Calculated properties

Crystal, Space group, Method, Density ρ [g cm⁻³], E_compound − E_competing phases [meV atom⁻¹], Cohesive energy (E_coh) [eV/atom]
MnVS2, R-3m, DFT-r2SCAN, 4.23, 74, 4.60
cesium hexafluoroantimonate, R-3m, DFT-PBE, 3.68, -124, 3.86